Calculated properties

Compound, System, Theory, Average net Bader charge of 3 germanium atoms at a distance of 3.0 Å from the defect centre [e], Average net Bader charge of 3 germanium atoms at a distance of 3.1 Å from the defect centre [e], Average net Bader charge of 7 germanium atoms at a distance of 4.2 Å from the defect centre [e], Average net Bader charge of 3 germanium atoms at a distance of 5.0 Å from the defect centre [e], Average net Bader charge of 3 germanium atoms at a distance of 5.1 Å from the defect centre [e]
Ge, "As_Ge–Si_Ge center, experimental lattice constants, q = +1", DFT (r2SCAN), -0.07, 0.11, 0.01, 0.01, 0.00